crystal & system & theory & remark & Pd 3d5/2 binding energy (referenced to the Fermi level, calibrated to one measured line) [eV] & Pd 3d5/2 BE shift from the substrate signal [eV] \\
\hline
adsorbate-free Pd(111) & surface Pd atom (bonded to 9 Pd, and to N of the adsorbate; 0.1 Å above the adsorbate-free surface's top heavy atom) beside intact adsorbed pyridine, coverage 0.95 per nm² & RPBE ΔSCF on r2SCAN+rVV10 geometries & its lab check passed, but had no case like this & 335.22 & 0.14 \\